Calculated properties

Calculations on low-density a-InGaZnO4 (4.75 g/cm³) with interstitial O (at a site where it rests at charge 0 as a peroxide ion, with O bonded to Ga at 1.90 Å, In at 2.28 Å, and O bonded to Zn at 2.15 Å, In at 2.25 Å, In at 2.26 Å) with DD-PBE0 (remark: a learned potential made the glass; not checked against measurements, and a related check on crystals missed; a single hole may be bound too weakly; one site in one model; includes a lasting rearrangement of the glass) yield a transition level below conduction band (-1/-2) of 2.14 eV and a transition level above valence band (-1/-2) of 2.01 eV.